monoclinic PrB3O6 (space group C2/c, monoclinic) | r2SCAN shifted to the HSE06 gap (remark: 4f levels left out) | optical absorption edge at 1 μm⁻¹ (direct transitions only) 7.60 eV | calculated optical absorption onset relative to Eg 0.26 eV | optical absorption edge at 10 μm⁻¹ (direct transitions only) 8.27 eV | absorption coefficient at 589 nm from direct transitions 0.00 per μm | limiting efficiency of a 0.5-micrometre-thick solar cell based on the direct absorption spectrum 0.0 %